We ran r²SCAN on Zr₃ScSb₂ (I4mm, no. 107) and found that its interband ε2 at 3 eV is 12 and its interband ε2 at 5 eV is 11.
When SrPt2GaSi (P4/nmm) is calculated with r²SCAN, the 3p orbital population per Si atom (occupied states) is 2.9 and the normalized first moment of the occupied Si 3p projected density of states about EF is -3.83 eV.
When C₆H₈O₄Zn (P1̄, no. 2) is calculated with r2SCAN+rVV10, the average electron effective mass is 4.60 mₑ.
We ran r²SCAN on Ca2YbNbO6 (Pc) and found that its energy above the ground-state hull is 36 meV atom⁻¹, its cohesive energy is 6.23 eV/atom, its mass per unit volume is 5.67 g cm⁻³ and its formation energy with SOC is -3.276 eV/atom.
When Mg₂Ca₂As₂O (I4/mmm, no. 139) is calculated with r²SCAN, the me* in the ab plane is 0.18 mₑ and the electron mass parallel to the c-axis is 1.6 mₑ.
When SnCaK₂Te₄ (I4̄2m, no. 121) is calculated with HSE06, the calculated electronic band gap is 1.8 eV.
We ran r²SCAN on Pt6AgZn10 (P-31m) and found that its N(EF) with SOC is 0.32 per eV per atom.
We ran r²SCAN on GaZr₃CN (P3̄m1, no. 164) and found that its 2p orbital population per C atom (occupied states) is 3.3, its normalized first moment of the occupied C 2p projected density of states about EF is -3.02 eV, its 2p orbital population per N atom (occupied states) is 4.1 and its normalized first moment of the occupied N 2p projected density of states about EF is -5.17 eV.